First-principles data

At the optPBE-vdW level, Be₂SnPbBi₄ [I4̄] (in the unit cell of Be₂SnPbSb₄) shows a calculated band gap of 0.0 eV.